Relaxed structures from a DFT study of these cases:
- an O vacancy with added 2 H near the interface of amorphous Al2O3 on amorphous SiO2
- an O vacancy near the interface of amorphous Al2O3 on amorphous SiO2

They can include metastable forms and reference structures, such as a clean host or a free molecule. Learned potentials proposed many of the starting structures, and made any amorphous part.

A periodic cell (Al52H2O147Si35, charge -4), relaxed in r2SCAN:
236
Lattice="11 0 0 0 11 0 0 0 24.3453" pbc="T T T"
Al 2.394 8.499 0.046
Al 5.32 0.994 0.146
Al 2.486 2.94 0.134
O 2.841 6.325 0.178
Si 7.118 7.429 0.183
O 4.215 8.64 0.238
O 1.028 1.983 0.363
Si 8.877 5.159 0.436
O 4.068 2.198 0.488
Al 5.967 4.812 0.585
O 2.493 10.27 0.631
Al 1.01 0.228 0.743
Al 10.488 2.817 0.872
O 6.058 6.571 1.127
O 9.372 1.568 1.164
O 7.628 4.379 1.177
Al 9.818 7.786 1.222
O 8.058 8.36 1.178
O 9.525 6.064 1.661
O 1.847 8.018 1.669
Al 4.079 9.787 1.748
O 5.141 0.219 1.753
O 2.607 3.734 1.76
Al 2.333 6.322 1.907
O 5.393 4.16 2.099
Al 4.149 2.968 2.184
O 10.86 3.58 2.42
O 0.627 10.91 2.474
Al 8.471 1.324 2.587
O 10.478 8.593 2.571
O 5.576 8.639 2.652
Al 7.301 9.163 2.74
Al 5.364 6.855 2.85
O 7.461 10.894 2.811
O 1.127 5.574 2.942
Al 1.268 9.231 2.859
O 7.056 2.333 3.131
Al 7.086 4.182 3.056
Al 10.266 5.191 3.057
Al 1.48 3.735 3.19
O 3.633 6.492 3.158
O 3.047 9.901 3.186
Al 5.89 0.927 3.306
O 4.375 2.044 3.664
O 8.718 4.433 3.774
Al 0.299 0.913 3.909
O 1.608 2.066 3.909
O 6.326 5.742 3.885
O 9.587 1.441 3.963
O 8.203 8.356 3.976
Al 10.132 8.083 4.29
O 2.709 4.136 4.442
O 10.132 6.337 4.387
O 0.955 8.576 4.471
Al 3.777 10.38 4.704
O 5.478 10.871 4.709
Al 2.984 5.829 4.775
Al 3.112 2.419 5.016
Al 9.353 2.459 5.416
O 0.229 10.98 5.44
O 10.806 3.431 5.491
Al 9.111 5.27 5.455
O 2.945 0.633 5.636
O 3.496 8.868 5.58
Al 6.179 6.033 5.731
Al 7.862 8.288 5.749
O 4.373 5.754 5.795
O 7.936 6.458 6.011
Al 1.811 8.399 5.957
O 9.741 8.649 5.957
O 1.933 6.648 6.125
O 6.053 7.844 6.068
O 7.823 10.109 6.133
O 8.35 3.71 6.176
Al 6.369 0.087 6.32
Al 9.6 10.465 6.358
Al 1.535 0.231 6.617
O 6.468 1.748 6.616
O 9.433 1.281 6.718
O 3.495 3.051 6.718
Al 4.685 8.599 6.832
O 10.248 5.521 6.875
O 6.083 4.704 7.033
Al 7.026 3.235 7.222
Al 10.905 3.916 7.16
Al 4.337 4.624 7.286
O 1.653 9.579 7.327
O 5.407 10.103 7.381
O 1.143 1.586 7.66
O 1.486 4.303 7.777
Al 1.851 6.014 7.825
O 9.981 10.461 8.131
Al 9.896 6.584 8.178
Al 10.386 1.287 8.329
Al 2.487 2.884 8.262
O 3.557 5.983 8.268
O 3.936 8.541 8.423
O 10.072 3.086 8.542
O 8.775 7.916 8.612
O 0.553 6.858 8.7
O 7.17 3.275 9.021
O 4.145 3.776 9.05
O 8.744 5.472 9.035
Al 2.487 9.408 8.976
Al 8.835 9.601 9.148
Al 5.53 9.4 9.168
O 7.193 10.258 9.21
O 2.636 0.14 9.499
Al 7.671 6.791 9.48
Al 8.791 3.743 9.607
O 6.22 7.772 9.671
O 5.355 1.507 9.88
O 1.936 2.744 9.962
Al 3.854 5.539 10.019
O 0.015 0.837 10.113
O 8.585 1.345 10.147
Al 5.649 3.387 10.074
Al 6.916 0.699 10.235
O 2.041 5.524 10.349
O 1.843 8.561 10.302
Al 4.232 0.2 10.378
O 5.64 5.299 10.407
Al 1.025 7.073 10.512
Al 1.666 1.177 10.718
O 9.374 9.884 10.777
Si 9.669 0.433 10.98
O 7.834 6.701 11.25
O 10.416 7.217 11.171
Al 1.766 3.945 11.267
O 9.177 3.882 11.281
Al 5.948 6.943 11.317
O 4.134 6.95 11.368
O 6.209 2.982 11.701
O 3.143 0.694 11.825
O 6.748 0.13 11.863
O 3.429 3.938 11.922
O 1.024 2.135 12.206
Si 9.179 7.06 12.155
H 3.331 9.177 12.414
O 9.81 0.836 12.53
O 0.797 4.736 12.495
Si 3.391 7.736 12.609
O 1.876 7.06 12.662
Si 9.125 4.278 12.83
O 6.126 7.949 12.78
O 9.463 5.819 13.138
Si 10.792 1.916 13.245
Si 6.453 3.202 13.249
O 8.728 8.257 13.162
Si 6.411 0.289 13.399
Si 3.384 0.775 13.452
Si 3.651 3.804 13.514
O 7.667 4.193 13.523
Si 1.458 5.722 13.543
O 4.816 0.118 13.707
O 10.02 3.241 13.69
Si 7.246 8.497 13.797
O 5.188 3.971 13.949
H 3.949 7.386 13.926
O 6.773 1.767 13.976
O 3.241 2.295 13.994
O 2.735 4.949 14.241
O 7.121 10.073 14.203
O 2.334 10.9 14.339
O 0.174 1.28 14.68
O 0.536 6.29 14.726
O 7.122 7.723 15.238
Si 1.248 0.387 15.439
O 0.549 10.12 16.137
Si 10.917 6.429 16.179
O 10.305 7.907 16.448
O 9.724 5.373 16.471
O 1.921 1.257 16.615
Si 6.856 7.827 16.812
O 1.109 6.179 17.231
O 5.366 7.271 17.163
Si 10.734 9.257 17.219
O 7.074 9.398 17.289
O 8.126 1.2 17.53
O 1.697 3.647 17.62
O 7.757 6.732 17.604
Si 8.792 5.515 17.794
O 3.1 8.17 17.826
O 9.48 10.036 17.844
Si 1.899 2.094 17.973
O 8.113 4.029 17.984
Si 7.978 10.592 17.981
Si 1.844 5.143 18.204
O 3.412 5.583 18.202
Si 4.186 7.025 18.215
O 0.647 8.902 18.498
Si 7.99 2.505 18.555
O 3.327 1.898 18.724
Si 2.183 8.899 18.935
O 0.772 1.532 19.025
O 9.732 6.054 19.01
O 2.719 10.398 19.068
O 6.518 2.245 19.207
O 7.356 10.743 19.485
O 1.098 5.169 19.653
Si 3.368 0.675 19.794
O 9.078 2.394 19.772
O 4.692 7.21 19.756
Si 6.378 0.892 20.118
O 4.873 0.337 20.153
Si 10.677 5.686 20.288
O 2.343 8.079 20.311
Si 0.807 1.309 20.658
O 2.382 1.069 21.035
Si 3.691 7.509 21.024
O 9.714 4.64 21.053
O 10.875 0.117 21.185
Si 9.639 3.056 21.165
O 0.193 2.619 21.362
O 0.033 6.756 21.409
O 6.717 1.265 21.609
O 3.391 6.2 21.891
O 4.369 8.671 21.907
O 10.011 8.942 22.084
O 8.715 2.651 22.409
Si 10.148 10.483 22.521
Si 0.073 7.835 22.619
O 8.666 0.074 22.777
Si 7.756 1.406 22.835
O 1.581 8.345 22.883
O 2.487 4.07 23.198
Si 3.421 5.374 23.298
Si 5.072 9.154 23.268
O 5.139 10.729 23.327
O 6.489 8.353 23.388
O 4.959 4.931 23.566
O 8.04 6.248 23.855
O 10.984 10.58 23.871
O 6.871 1.694 24.137
O 10.532 7.385 24.065
O 9.976 4.176 24.218

A periodic cell (Al52H2O147Si35, charge -3, net moment 1 μB), relaxed in r2SCAN:
236
Lattice="11 0 0 0 11 0 0 0 24.3453" pbc="T T T"
Al 2.332 8.731 0.029
Al 5.33 0.997 0.145
Al 2.488 2.919 0.13
Si 7.096 7.438 0.193
O 4.152 8.69 0.236
O 0.995 2.006 0.336
O 2.939 6.172 0.261
Si 8.861 5.182 0.438
O 4.078 2.19 0.49
Al 5.958 4.824 0.596
O 2.479 10.414 0.631
Al 0.944 0.28 0.779
Al 10.474 2.846 0.869
O 6.035 6.58 1.135
O 9.389 1.57 1.175
O 7.614 4.387 1.168
Al 9.809 7.799 1.219
O 8.045 8.372 1.174
O 1.843 8.078 1.607
O 9.495 6.085 1.665
O 5.163 0.23 1.758
O 2.587 3.662 1.767
Al 4.125 9.787 1.779
Al 2.334 6.386 1.893
O 5.378 4.154 2.093
Al 4.14 2.956 2.181
O 10.848 3.592 2.422
O 0.612 10.925 2.503
Al 8.473 1.337 2.593
O 10.48 8.595 2.568
O 5.574 8.653 2.635
Al 7.307 9.175 2.743
O 7.47 10.903 2.817
O 1.124 5.593 2.883
Al 5.347 6.865 2.856
Al 1.265 9.246 2.862
Al 7.081 4.192 3.048
Al 10.258 5.205 3.045
O 7.051 2.343 3.122
Al 1.475 3.752 3.18
O 3.614 6.541 3.174
O 3.052 9.905 3.179
Al 5.893 0.936 3.319
O 4.371 2.044 3.663
O 8.705 4.458 3.754
Al 0.29 0.931 3.935
O 1.594 2.085 3.921
O 6.306 5.744 3.872
O 9.578 1.452 3.974
O 8.198 8.344 3.963
Al 10.141 8.075 4.289
O 2.703 4.159 4.428
O 10.153 6.33 4.389
O 0.967 8.569 4.463
Al 3.771 10.383 4.71
O 5.474 10.864 4.701
Al 2.984 5.843 4.79
Al 3.098 2.429 5.014
Al 9.348 2.454 5.437
O 0.223 10.978 5.445
O 10.788 3.442 5.492
Al 9.119 5.263 5.455
O 2.932 0.634 5.628
O 3.498 8.864 5.571
Al 6.18 6.032 5.73
Al 7.865 8.283 5.741
O 4.377 5.761 5.795
O 9.742 8.65 5.942
O 7.935 6.453 5.988
Al 1.813 8.398 5.961
O 1.937 6.65 6.137
O 6.054 7.845 6.051
O 7.823 10.105 6.116
O 8.331 3.709 6.152
Al 6.37 0.08 6.319
Al 9.597 10.46 6.364
Al 1.53 0.23 6.624
O 6.469 1.748 6.575
O 9.424 1.275 6.727
O 3.492 3.055 6.701
Al 4.686 8.595 6.826
O 10.239 5.52 6.882
O 6.081 4.697 7.018
Al 7.021 3.228 7.214
Al 10.911 3.92 7.165
Al 4.338 4.623 7.291
O 1.655 9.577 7.321
O 5.404 10.099 7.373
O 1.136 1.592 7.65
O 1.495 4.305 7.766
Al 1.861 6.014 7.854
O 9.982 10.451 8.13
Al 9.9 6.576 8.197
Al 10.379 1.284 8.341
Al 2.491 2.882 8.258
O 3.571 5.976 8.275
O 3.933 8.533 8.41
O 10.071 3.087 8.535
O 8.77 7.909 8.602
O 0.555 6.868 8.701
O 7.17 3.263 9.006
O 4.146 3.757 9.032
O 8.738 5.465 9.037
Al 2.493 9.407 8.976
Al 5.529 9.391 9.17
Al 8.836 9.592 9.151
O 7.192 10.251 9.2
O 2.641 0.144 9.478
Al 7.672 6.786 9.486
Al 8.788 3.734 9.607
O 6.216 7.761 9.663
O 5.359 1.496 9.867
O 1.932 2.741 9.949
Al 3.851 5.522 10.035
O 0.02 0.827 10.107
O 8.596 1.337 10.123
Al 5.65 3.377 10.066
Al 6.924 0.696 10.228
O 2.03 5.517 10.326
O 1.845 8.562 10.298
Al 4.232 0.196 10.371
O 5.641 5.286 10.398
Al 1.027 7.076 10.532
Al 1.668 1.175 10.71
O 9.374 9.88 10.776
Si 9.672 0.428 10.977
O 10.401 7.217 11.156
Al 1.754 3.938 11.257
O 9.187 3.873 11.277
O 7.827 6.694 11.252
Al 5.944 6.933 11.317
O 4.13 6.935 11.364
O 6.223 2.969 11.685
O 3.136 0.687 11.812
O 6.767 0.125 11.854
O 3.431 3.951 11.888
O 1.024 2.143 12.192
Si 9.174 7.058 12.155
H 3.337 9.176 12.393
O 9.812 0.842 12.522
O 0.793 4.74 12.481
O 1.863 7.062 12.626
Si 3.385 7.736 12.596
Si 9.134 4.275 12.826
O 6.115 7.943 12.777
O 9.472 5.817 13.133
Si 10.798 1.917 13.241
Si 6.462 3.198 13.234
O 8.718 8.252 13.161
Si 6.418 0.287 13.389
Si 3.386 0.779 13.44
Si 3.657 3.813 13.483
O 7.673 4.191 13.509
Si 1.456 5.726 13.527
O 4.82 0.123 13.679
O 10.028 3.242 13.691
Si 7.235 8.493 13.796
O 5.194 3.977 13.918
H 3.921 7.385 13.921
O 6.778 1.765 13.966
O 3.243 2.305 13.963
O 2.743 4.959 14.209
O 7.114 10.069 14.198
O 2.348 10.906 14.342
O 0.182 1.271 14.67
O 0.55 6.297 14.72
O 7.106 7.721 15.238
Si 1.253 0.381 15.438
O 0.562 10.11 16.135
Si 10.931 6.422 16.175
O 9.74 5.363 16.466
O 10.317 7.897 16.454
O 1.911 1.251 16.625
Si 6.86 7.822 16.815
O 1.124 6.164 17.226
O 5.376 7.269 17.191
Si 10.746 9.25 17.218
O 7.087 9.392 17.293
O 8.133 1.195 17.536
O 1.701 3.632 17.649
O 7.768 6.723 17.592
Si 8.804 5.509 17.784
O 9.493 10.035 17.844
O 3.109 8.164 17.853
Si 1.902 2.078 17.988
O 8.131 4.02 17.987
Si 7.99 10.585 17.982
Si 1.852 5.135 18.211
O 3.42 5.575 18.219
Si 4.193 7.017 18.237
O 0.651 8.895 18.506
Si 8 2.499 18.557
O 3.334 1.871 18.73
O 9.738 6.051 19.006
Si 2.181 8.879 18.959
O 0.784 1.512 19.052
O 2.718 10.373 19.13
O 6.529 2.242 19.216
O 7.367 10.738 19.488
O 1.103 5.175 19.661
Si 3.377 0.665 19.815
O 9.086 2.385 19.778
O 4.691 7.194 19.785
Si 6.39 0.886 20.119
O 4.885 0.334 20.17
Si 10.678 5.686 20.283
O 2.327 8.037 20.327
Si 0.826 1.312 20.685
Si 3.682 7.491 21.042
O 2.403 1.083 21.062
O 9.714 4.64 21.051
Si 9.646 3.057 21.163
O 10.911 0.122 21.254
O 0.199 2.625 21.372
O 0.025 6.752 21.415
O 6.732 1.254 21.614
O 3.412 6.201 21.946
O 4.335 8.685 21.912
O 9.999 8.941 22.099
O 8.724 2.655 22.415
Si 0.058 7.825 22.622
Si 10.149 10.475 22.556
O 8.677 0.084 22.816
Si 7.763 1.414 22.838
O 1.566 8.343 22.898
O 2.541 4.013 23.17
Si 3.468 5.32 23.317
Si 5.041 9.165 23.265
O 5.143 10.736 23.329
O 6.444 8.351 23.409
O 5.021 4.874 23.533
O 8.008 6.258 23.859
O 10.962 10.522 23.933
O 6.875 1.708 24.14
O 10.511 7.369 24.065
O 9.959 4.201 24.221

A periodic cell (Al52H2O147Si35), relaxed in r2SCAN:
236
Lattice="11 0 0 0 11 0 0 0 24.3453" pbc="T T T"
Al 2.369 8.385 0.019
Al 5.309 0.986 0.13
Al 2.48 2.911 0.136
O 2.849 6.328 0.167
Si 7.104 7.413 0.218
O 1.042 1.931 0.357
Si 8.88 5.153 0.376
O 4.182 8.662 0.356
O 4.043 2.155 0.514
Al 5.986 4.808 0.556
O 2.392 10.27 0.577
Al 0.898 0.194 0.752
Al 10.5 2.802 0.794
O 9.397 1.556 1.128
O 7.636 4.347 1.115
O 6.044 6.54 1.147
Al 9.826 7.775 1.205
O 8.061 8.308 1.226
O 9.535 6.04 1.606
Al 3.84 9.969 1.604
O 5.12 0.175 1.734
O 1.837 7.97 1.668
O 2.616 3.728 1.752
Al 2.365 6.287 1.911
O 5.423 4.109 2.056
Al 4.148 2.964 2.171
O 10.908 3.546 2.344
Al 8.489 1.269 2.525
O 0.634 10.84 2.489
O 10.496 8.537 2.58
Al 7.383 9.097 2.805
O 7.478 10.839 2.757
Al 5.415 6.774 2.884
O 5.768 8.47 2.92
Al 1.251 9.16 2.859
Al 7.119 4.11 2.968
Al 10.303 5.143 2.954
O 1.167 5.534 2.951
O 7.073 2.271 3.087
Al 5.915 0.86 3.248
Al 1.483 3.682 3.19
O 3.673 6.424 3.156
O 3.059 9.832 3.167
O 4.409 1.989 3.609
O 8.752 4.364 3.655
Al 0.321 0.853 3.884
O 9.609 1.358 3.905
O 1.645 1.986 3.866
O 6.369 5.623 3.892
O 8.359 8.409 4.069
O 10.119 6.285 4.268
Al 10.173 8.007 4.305
O 2.754 4.057 4.409
O 0.97 8.526 4.499
Al 3.858 10.261 4.665
O 5.537 10.831 4.677
Al 3.022 5.745 4.759
Al 3.153 2.324 4.951
Al 9.409 2.427 5.304
O 10.869 3.394 5.298
Al 9.111 5.218 5.304
O 0.242 10.874 5.412
O 2.983 0.517 5.563
O 3.548 8.8 5.62
Al 6.216 5.946 5.728
O 4.415 5.674 5.776
Al 7.864 8.226 5.783
O 8.379 3.669 6.017
O 7.982 6.404 5.976
Al 1.861 8.319 5.963
O 2.016 6.588 6.117
O 6.081 7.74 6.139
O 9.827 8.365 6.146
O 7.94 10.048 6.103
Al 6.466 0.033 6.24
Al 9.665 10.456 6.369
Al 1.588 0.121 6.547
O 9.5 1.274 6.629
O 6.545 1.673 6.619
O 3.559 2.938 6.637
O 10.298 5.532 6.667
Al 10.997 3.985 6.922
Al 4.714 8.52 6.897
O 6.128 4.6 6.999
Al 7.142 3.171 7.128
Al 4.373 4.528 7.228
O 5.564 10.002 7.295
O 1.686 9.51 7.358
O 1.582 4.268 7.541
O 1.269 1.442 7.637
Al 9.847 6.952 7.577
Al 1.895 5.954 7.851
Al 2.497 2.825 8.13
O 10.066 10.519 8.107
Al 10.483 1.345 8.233
O 10.154 3.146 8.26
O 3.611 5.859 8.298
O 0.505 7.015 8.421
O 8.748 8.126 8.463
O 3.972 8.7 8.534
O 8.783 5.71 8.732
O 7.423 3.299 8.924
O 4.286 3.592 8.937
Al 2.424 9.366 9.037
Al 5.663 9.561 9.042
Al 8.9 9.726 9.156
Al 9.042 4.055 9.29
Al 7.78 6.986 9.387
O 7.275 10.365 9.351
O 6.239 7.871 9.607
O 1.778 2.83 9.744
Al 5.878 3.606 9.79
O 4.987 10.972 9.861
O 10.773 1.076 10.068
Al 3.779 5.287 10.081
O 1.8 5.477 10.063
O 2.337 10.781 10.069
Al 0.709 6.88 10.197
O 5.663 5.242 10.374
O 1.938 8.194 10.372
Al 6.622 0.561 10.602
Al 1.556 1.308 10.604
O 9.585 9.816 10.729
O 9.883 4.092 10.825
O 8.267 1.101 11.011
H 3.331 1.697 11.048
Si 9.681 0.355 11.141
O 5.98 2.367 11.063
O 7.816 6.684 11.12
O 4.063 6.836 11.095
O 10.352 7.197 11.149
Al 3.887 0.199 11.245
Al 1.513 3.964 11.153
Al 5.917 6.92 11.2
O 3.316 4.118 11.6
Si 2.976 7.894 11.654
H 3.71 9.107 11.971
O 5.679 0.001 12.089
O 1.088 2.316 12.066
Si 9.106 6.979 12.124
O 7.703 3.914 12.172
Si 9.291 4.191 12.338
O 0.895 4.942 12.485
O 10.337 0.525 12.604
Si 6.506 2.948 12.552
O 6.059 7.851 12.703
O 3.026 0.027 12.791
O 2.107 7.276 12.84
O 9.33 5.652 13.012
O 8.662 8.146 13.132
Si 10.96 1.898 13.189
Si 3.736 3.853 13.183
O 5.358 3.889 13.204
O 9.885 3.078 13.322
O 6.936 1.73 13.52
Si 1.655 5.853 13.549
Si 6.209 0.27 13.607
Si 7.168 8.421 13.735
O 3.324 2.431 13.839
O 3.017 5.057 14.021
O 7.144 10.038 14.004
Si 3.437 0.816 14.123
O 4.95 0.436 14.585
O 0.456 1.598 14.665
O 0.672 6.285 14.736
O 7.012 7.739 15.193
O 2.568 0.341 15.392
Si 1.049 0.641 15.808
O 0.217 10.29 16.046
Si 10.974 6.487 16.164
O 10.294 7.948 16.372
O 9.823 5.378 16.451
Si 6.88 7.853 16.794
O 1.012 1.438 17.183
O 5.403 7.362 17.228
Si 10.669 9.293 17.195
O 7.131 9.425 17.233
O 1.151 6.36 17.25
O 7.788 6.698 17.482
O 8.198 1.188 17.637
O 1.769 3.85 17.688
Si 8.839 5.505 17.744
O 8.21 4.001 17.998
O 3.28 8.51 17.986
O 9.459 9.953 18.027
Si 7.979 10.579 18.055
Si 1.67 2.369 18.285
Si 1.882 5.352 18.252
O 3.424 5.833 18.274
Si 4.244 7.24 18.309
O 0.72 8.938 18.357
Si 8.025 2.507 18.638
O 3.152 1.926 18.773
O 9.724 6.09 18.977
Si 2.159 9.028 19.027
O 6.521 2.266 19.236
O 2.404 10.544 19.468
O 7.237 10.724 19.505
O 0.697 2.16 19.562
O 1.126 5.335 19.694
O 9.029 2.406 19.934
O 4.748 7.33 19.866
Si 3.246 0.819 19.954
O 4.766 0.408 20.139
Si 6.293 0.908 20.117
Si 10.662 5.774 20.259
O 2.301 8.052 20.318
Si 3.644 7.512 21.049
Si 0.822 1.549 21.058
O 9.781 4.69 21.051
O 2.444 1.384 21.287
Si 9.514 3.153 21.31
O 0.121 0.141 21.404
O 10.913 6.894 21.357
O 6.586 1.226 21.647
O 10.913 2.57 21.93
O 3.365 6.169 21.89
O 4.228 8.626 22.064
O 9.892 9.052 22.111
O 8.344 2.977 22.415
Si 10.964 7.92 22.586
Si 10.133 10.571 22.576
O 8.753 0.39 22.705
Si 7.652 1.56 22.8
O 1.485 8.367 22.905
O 2.46 4.053 23.226
Si 3.405 5.347 23.277
Si 5.019 9.135 23.341
O 5.071 10.706 23.374
O 6.444 8.364 23.475
O 4.932 4.886 23.584
O 7.972 6.225 23.847
O 10.432 7.386 24.015
O 10.789 10.476 24.036
O 6.823 1.73 24.172
O 9.986 4.174 24.176

A periodic cell (Al52H2O147Si35), relaxed in r2SCAN:
236
Lattice="11 0 0 0 11 0 0 0 24.3453" pbc="T T T"
Al 2.369 8.385 0.019
Al 5.309 0.987 0.129
Al 2.479 2.91 0.137
O 2.849 6.329 0.168
Si 7.103 7.413 0.219
O 1.041 1.931 0.357
Si 8.88 5.153 0.377
O 4.181 8.662 0.357
O 4.043 2.154 0.515
Al 5.986 4.809 0.557
O 2.392 10.27 0.577
Al 0.898 0.193 0.753
Al 10.5 2.802 0.794
O 9.397 1.557 1.128
O 7.636 4.348 1.116
O 6.044 6.54 1.147
Al 9.826 7.776 1.205
O 8.061 8.308 1.226
O 9.535 6.041 1.607
Al 3.84 9.97 1.604
O 5.12 0.175 1.734
O 1.836 7.97 1.668
O 2.616 3.728 1.753
Al 2.365 6.287 1.911
O 5.423 4.109 2.056
Al 4.147 2.964 2.171
O 10.908 3.546 2.345
Al 8.489 1.269 2.526
O 0.634 10.84 2.489
O 10.496 8.537 2.58
Al 7.383 9.097 2.805
O 7.478 10.839 2.757
Al 5.415 6.774 2.885
O 5.769 8.469 2.921
Al 1.251 9.16 2.859
Al 7.119 4.11 2.969
Al 10.303 5.144 2.954
O 1.167 5.534 2.951
O 7.074 2.271 3.087
Al 5.915 0.86 3.248
Al 1.483 3.682 3.191
O 3.673 6.424 3.156
O 3.059 9.832 3.167
O 4.409 1.989 3.609
O 8.752 4.364 3.656
Al 0.321 0.853 3.885
O 9.61 1.358 3.905
O 1.645 1.986 3.866
O 6.369 5.623 3.892
O 8.359 8.409 4.07
O 10.12 6.285 4.268
Al 10.174 8.007 4.305
O 2.754 4.057 4.41
O 0.971 8.526 4.5
Al 3.859 10.261 4.665
O 5.537 10.831 4.677
Al 3.022 5.745 4.759
Al 3.154 2.323 4.951
Al 9.41 2.427 5.304
O 10.87 3.394 5.299
Al 9.111 5.218 5.304
O 0.242 10.874 5.412
O 2.983 0.517 5.563
O 3.549 8.8 5.62
Al 6.216 5.946 5.729
O 4.415 5.674 5.777
Al 7.864 8.226 5.783
O 8.379 3.669 6.017
O 7.983 6.404 5.976
Al 1.861 8.318 5.964
O 2.017 6.588 6.117
O 6.081 7.74 6.139
O 9.827 8.365 6.146
O 7.94 10.049 6.103
Al 6.466 0.033 6.24
Al 9.666 10.456 6.37
Al 1.588 0.12 6.548
O 9.5 1.274 6.63
O 6.545 1.673 6.618
O 3.559 2.937 6.636
O 10.299 5.532 6.667
Al 10.998 3.985 6.923
Al 4.714 8.52 6.898
O 6.129 4.599 6.999
Al 7.143 3.171 7.128
Al 4.373 4.528 7.229
O 5.565 10.002 7.295
O 1.686 9.51 7.358
O 1.583 4.267 7.541
O 1.27 1.442 7.637
Al 9.848 6.952 7.577
Al 1.895 5.953 7.853
Al 2.497 2.825 8.13
O 10.066 10.519 8.107
Al 10.483 1.345 8.233
O 10.154 3.146 8.261
O 3.612 5.859 8.299
O 0.505 7.016 8.421
O 8.748 8.127 8.463
O 3.972 8.7 8.534
O 8.782 5.71 8.732
O 7.424 3.298 8.924
O 4.286 3.591 8.937
Al 2.425 9.367 9.037
Al 5.663 9.561 9.042
Al 8.9 9.726 9.156
Al 9.042 4.055 9.29
Al 7.781 6.987 9.387
O 7.275 10.365 9.351
O 6.239 7.871 9.606
O 1.778 2.83 9.744
Al 5.878 3.606 9.79
O 4.987 10.972 9.861
O 10.773 1.076 10.068
Al 3.78 5.286 10.081
O 1.8 5.477 10.061
O 2.338 10.782 10.069
Al 0.709 6.881 10.198
O 5.664 5.241 10.374
O 1.938 8.195 10.373
Al 6.622 0.562 10.602
Al 1.556 1.308 10.605
O 9.585 9.817 10.729
O 9.883 4.093 10.825
O 8.267 1.101 11.011
H 3.331 1.698 11.049
Si 9.681 0.356 11.141
O 5.98 2.367 11.063
O 7.817 6.684 11.12
O 4.063 6.835 11.095
O 10.353 7.198 11.15
Al 3.887 0.199 11.245
Al 1.513 3.965 11.153
Al 5.918 6.919 11.199
O 3.316 4.119 11.599
Si 2.977 7.894 11.654
H 3.715 9.105 11.97
O 5.679 0.001 12.089
O 1.087 2.317 12.066
Si 9.106 6.979 12.124
O 7.703 3.914 12.172
Si 9.291 4.192 12.338
O 0.895 4.944 12.484
O 10.337 0.526 12.604
Si 6.506 2.949 12.552
O 6.059 7.851 12.702
O 3.024 0.029 12.79
O 2.107 7.277 12.84
O 9.33 5.653 13.012
O 8.662 8.147 13.132
Si 10.959 1.899 13.189
Si 3.736 3.854 13.182
O 5.358 3.889 13.204
O 9.885 3.079 13.321
O 6.936 1.73 13.52
Si 1.655 5.854 13.548
Si 6.209 0.27 13.607
Si 7.167 8.421 13.735
O 3.324 2.432 13.839
O 3.017 5.058 14.021
O 7.144 10.038 14.003
Si 3.436 0.817 14.122
O 4.949 0.436 14.585
O 0.455 1.598 14.665
O 0.672 6.286 14.735
O 7.01 7.739 15.192
O 2.567 0.342 15.392
Si 1.048 0.641 15.808
O 0.217 10.29 16.045
Si 10.974 6.487 16.163
O 9.824 5.377 16.45
O 10.294 7.947 16.372
Si 6.88 7.852 16.794
O 1.01 1.439 17.182
O 1.151 6.359 17.25
O 5.403 7.362 17.229
Si 10.669 9.292 17.195
O 7.132 9.424 17.232
O 7.788 6.697 17.48
O 8.198 1.187 17.635
O 1.769 3.85 17.69
Si 8.838 5.504 17.743
O 8.209 4.001 17.996
O 3.281 8.511 17.987
O 9.459 9.953 18.027
Si 7.979 10.578 18.054
Si 1.67 2.368 18.284
Si 1.882 5.352 18.253
O 3.424 5.833 18.275
Si 4.244 7.241 18.309
O 0.72 8.938 18.357
Si 8.025 2.506 18.636
O 3.151 1.923 18.772
O 9.723 6.089 18.976
Si 2.159 9.027 19.028
O 6.521 2.265 19.235
O 2.403 10.543 19.471
O 7.237 10.724 19.504
O 0.697 2.157 19.561
O 1.125 5.335 19.694
O 9.029 2.406 19.932
O 4.748 7.331 19.866
Si 3.246 0.818 19.955
O 4.767 0.407 20.138
Si 6.293 0.908 20.116
Si 10.661 5.775 20.258
O 2.301 8.051 20.318
Si 3.644 7.511 21.05
Si 0.822 1.548 21.059
O 9.78 4.69 21.05
O 2.444 1.385 21.287
Si 9.514 3.153 21.308
O 0.122 0.14 21.407
O 10.912 6.895 21.356
O 6.586 1.226 21.646
O 10.913 2.571 21.929
O 3.365 6.169 21.89
O 4.226 8.626 22.065
O 9.89 9.052 22.113
O 8.344 2.977 22.413
Si 10.963 7.92 22.586
Si 10.132 10.571 22.577
O 8.753 0.39 22.705
Si 7.652 1.56 22.799
O 1.484 8.367 22.905
O 2.459 4.053 23.227
Si 3.405 5.347 23.278
Si 5.019 9.135 23.342
O 5.071 10.706 23.374
O 6.443 8.364 23.475
O 4.932 4.885 23.585
O 7.971 6.225 23.848
O 10.431 7.385 24.015
O 10.787 10.475 24.038
O 6.823 1.731 24.17
O 9.986 4.175 24.177
